Computed values

According to r2SCAN+rVV10, cesium yttrium selenide (CsYSe₂) (space group P6₃/mmc, #194) has an E_form of -2.0 eV per atom.